Calculated properties

compound, system, functional, remark, total ionization cross section at an incident electron energy of 70 eV [Å²], total ionization cross section at an incident electron energy of 100 eV [Å²], total ionization cross section at an incident electron energy of 200 eV [Å²], total ionization cross section at an incident electron energy of 500 eV [Å²], total ionization cross section at an incident electron energy of 1000 eV [Å²]
gaseous Se(OEt)2, name: diethoxoselenium, binary-encounter-Bethe (BEB) theory on G0W0 levels//ωB97X-D3(BJ), not checked against measurements, 19.3, 18.9, 15.1, 8.91, 5.41